| Compound | System | Theory | Remark | Result |
|---|---|---|---|---|
| Al(CH₃)₂ClF(ads) → Al(CH₃)₂F(ads) + Cl(ads) on Al-terminated Al₃Ta(110) | - | harmonic transition-state theory on r2SCAN+rVV10//rev-vdW-DF2 | the same calculation in rev-vdW-DF2 missed its lab check on barriers | log10 of the forward rate coefficient in s⁻¹ at 200 °C 5.1; log10 of the forward rate coefficient in s⁻¹ at 300 °C 6.5; log10 of the forward rate coefficient in s⁻¹ at 400 °C 7.4; lg(k_rev/s⁻¹) at 300 °C, site-normalised, unit coverages 6.8 |
| reaction Rh(cod)(Cp)* → Rh(cyclo[CCHCHCHCH])(cod)* + H* on Rh(111) precovered with 10.2 H per nm² | 1.57 nm² cell, cod: 1,5-cyclooctadiene | harmonic transition-state theory on optB88-vdW//rev-vdW-DF2 | the same calculation in rev-vdW-DF2 missed its lab check on clean surfaces' barriers; the barrier may be too high, as the path starts above the reactants' lowest state; may be too fast, as any rise to the separated fragments isn't counted | log10 of the forward rate coefficient in s⁻¹ at 200 °C 10.4; log10 of the forward rate coefficient in s⁻¹ at 300 °C 10.9; log10 of the forward rate coefficient in s⁻¹ at 400 °C 11.3 |
| dissociation of CH₂NC* into CH₂* and CN* on Mo/N-terminated β-Mo₂N(001) | - | harmonic transition-state theory on optB88-vdW//rev-vdW-DF2 | the same calculation in rev-vdW-DF2 missed its lab check on barriers; the program warned about an electronic state | log10 of the forward rate coefficient in s⁻¹ at 200 °C 2.4; log10 of the forward rate coefficient in s⁻¹ at 300 °C 4.4; log10 of the forward rate coefficient in s⁻¹ at 400 °C 5.8 |
| reaction of adsorbed WBr₅ with adsorbed Si to form adsorbed WBr₄ and adsorbed SiBr on the Si-terminated (112) surface of WSi₂ in the tetragonal structure | - | harmonic transition-state theory on r2SCAN+rVV10//rev-vdW-DF2 | the same calculation in rev-vdW-DF2 missed its lab check on barriers; further bonds break past the saddle | base-10 logarithm of the per-site forward rate constant in s⁻¹ at 200 °C and unit coverages 3.6; base-10 logarithm of the per-site forward rate constant in s⁻¹ at 300 °C and unit coverages 5.1; base-10 logarithm of the per-site forward rate constant in s⁻¹ at 400 °C and unit coverages 6.2 |
| reaction Rh(C2H4)(Cp)* → Rh(Cp)* + C2H4* on Al/Rh-terminated RhAl(110) | - | harmonic transition-state theory on r2SCAN+rVV10//rev-vdW-DF2 | the same calculation in rev-vdW-DF2 missed its lab check on barriers; no saddle, as the path falls straight to the products | log10 of the forward rate coefficient in s⁻¹ at 200 °C 6.7; log10 of the forward rate coefficient in s⁻¹ at 300 °C 7.9; log10 of the forward rate coefficient in s⁻¹ at 400 °C 8.7; lg(k_rev/s⁻¹) at 300 °C, site-normalised, unit coverages 2.6 |
| step in which adsorbed MoOCl₄ and adsorbed Al react to give adsorbed MoOCl₃ and adsorbed AlCl on Mo(110) | - | harmonic transition-state theory on rev-vdW-DF2 | this method missed its lab check on barriers; the barrier may be too low, as DFT didn't follow the whole path; no saddle was found on the path | base-10 logarithm of the per-site forward rate constant in s⁻¹ at 200 °C and unit coverages 12.5; base-10 logarithm of the per-site forward rate constant in s⁻¹ at 300 °C and unit coverages 12.7; base-10 logarithm of the per-site forward rate constant in s⁻¹ at 400 °C and unit coverages 12.8; lg(k_rev/s⁻¹) at 300 °C, site-normalised, unit coverages 6.0 |
| decomposition SiHCH₂CHCH₂* → SiCH₂CHCH₂* + H* over Ni-terminated δ-Ni₂Si(100), indexed with b < a < c | - | harmonic transition-state theory on rev-vdW-DF2 | this method missed its lab check on barriers | log10 of the forward rate coefficient in s⁻¹ at 200 °C 10.9; log10 of the forward rate coefficient in s⁻¹ at 300 °C 11.5; log10 of the forward rate coefficient in s⁻¹ at 400 °C 11.8; lg(k_rev/s⁻¹) at 300 °C, site-normalised, unit coverages 10.3 |
| Ir(CO)(ads) → Ir(ads) + CO(ads) on IrSi(011) (Si termination, axis order b < a < c) | - | harmonic transition-state theory on r2SCAN+rVV10//rev-vdW-DF2 | the same calculation in rev-vdW-DF2 missed its lab check on barriers | log10 of the forward rate coefficient in s⁻¹ at 200 °C -4.7; log10 of the forward rate coefficient in s⁻¹ at 300 °C -1.7; log10 of the forward rate coefficient in s⁻¹ at 400 °C 0.4; lg(k_rev/s⁻¹) at 300 °C, site-normalised, unit coverages 8.7 |
| the reaction Ru(C6H6)(chd)* → Ru(cyclo[CCHCHCHCHCH])(chd)* + H* on Ru(0001) precovered with 1.3 chd per nm² | 1.59 nm² cell, chd: 1,3-cyclohexadiene | harmonic transition-state theory on rev-vdW-DF2 | this method missed its lab check on clean surfaces' barriers; the search may have missed a lower arrangement of the layer; may be too fast, as any rise to the separated fragments isn't counted | log10 of the forward rate coefficient in s⁻¹ at 200 °C 7.6; log10 of the forward rate coefficient in s⁻¹ at 300 °C 8.6; log10 of the forward rate coefficient in s⁻¹ at 400 °C 9.3 |
| the reaction CCHCHCHC* → CCHCCHC* + H* on Co(0001) | - | harmonic transition-state theory on rev-vdW-DF2 | this method missed its lab check on barriers | log10 of the forward rate coefficient in s⁻¹ at 200 °C 3.9; log10 of the forward rate coefficient in s⁻¹ at 300 °C 5.4; log10 of the forward rate coefficient in s⁻¹ at 400 °C 6.5; lg(k_rev/s⁻¹) at 300 °C, site-normalised, unit coverages 8.9 |
| AlHBr₂* -> AlBr₂* + H* on γ-TiAl(110) with Al termination | - | harmonic transition-state theory on r2SCAN+rVV10//rev-vdW-DF2 | the same calculation in rev-vdW-DF2 missed its lab check on barriers; the slab's lower magnetic state isn't used | log10 of the forward rate coefficient in s⁻¹ at 200 °C 11.7; log10 of the forward rate coefficient in s⁻¹ at 300 °C 12.0; log10 of the forward rate coefficient in s⁻¹ at 400 °C 12.1; lg(k_rev/s⁻¹) at 300 °C, site-normalised, unit coverages 7.5; log10 of the reactive uptake coefficient per gas-surface collision at T = 300 °C 0.0 |
| SiH₂Cl₂(ads) → SiHCl₂(ads) + H(ads) on Si-terminated TaSi₂(101̄2) | - | harmonic transition-state theory on rev-vdW-DF2 | this method missed its lab check on barriers | log10 of the forward rate coefficient in s⁻¹ at 200 °C 13.0; log10 of the forward rate coefficient in s⁻¹ at 300 °C 13.1; log10 of the forward rate coefficient in s⁻¹ at 400 °C 13.1; lg(k_rev/s⁻¹) at 300 °C, site-normalised, unit coverages 9.8; log10 of the reactive uptake coefficient per gas-surface collision at T = 300 °C 0.0 |
| reaction CH3CH2CH2C* → CH3CH2CHC* + H* on Si-terminated ZrSi2(021) (axes c < a < b) | - | harmonic transition-state theory on r2SCAN+rVV10//rev-vdW-DF2 | the same calculation in rev-vdW-DF2 missed its lab check on barriers | log10 of the forward rate coefficient in s⁻¹ at 200 °C 4.6; log10 of the forward rate coefficient in s⁻¹ at 300 °C 6.0; log10 of the forward rate coefficient in s⁻¹ at 400 °C 7.0; lg(k_rev/s⁻¹) at 300 °C, site-normalised, unit coverages 6.4 |
| reaction Ti(N(CH3)2)4* → Ti(CH3NCH2)(N(CH3)2)3* + H* on Si-terminated C54-TiSi2(111) precovered with 17.6 Ti per nm² | 1.82 nm² cell | harmonic transition-state theory on optB88-vdW//rev-vdW-DF2 | the same calculation in rev-vdW-DF2 missed its lab check on clean surfaces' barriers; the program warned about an electronic state; the barrier may be too high, as the path starts above the reactants' lowest state; may be too fast, as any rise to the separated fragments isn't counted | log10 of the forward rate coefficient in s⁻¹ at 200 °C 7.7; log10 of the forward rate coefficient in s⁻¹ at 300 °C 8.4; log10 of the forward rate coefficient in s⁻¹ at 400 °C 9.0 |
| the reaction SiI2CH2CHCH2* → CH2CHCH2* + SiI2* on Ni/Si-terminated NiSi(111) | - | harmonic transition-state theory on RPBE//rev-vdW-DF2 | no saddle was found on the path | log10 of the forward rate coefficient in s⁻¹ at 200 °C -1.5; log10 of the forward rate coefficient in s⁻¹ at 300 °C 1.2; log10 of the forward rate coefficient in s⁻¹ at 400 °C 3.1 |
| cleavage of chlorine from surface-bound SiH₂Cl, with SiH₂ and Cl both staying adsorbed, on tetragonal MoSi₂(112) terminated by silicon | - | harmonic transition-state theory on r2SCAN+rVV10//rev-vdW-DF2 | the same calculation in rev-vdW-DF2 missed its lab check on barriers; the saddle is mainly another motion than the bond's breaking | log10 of the forward rate coefficient in s⁻¹ at 200 °C 3.8; log10 of the forward rate coefficient in s⁻¹ at 300 °C 5.2; log10 of the forward rate coefficient in s⁻¹ at 400 °C 6.2; lg(k_rev/s⁻¹) at 300 °C, site-normalised, unit coverages 0.6 |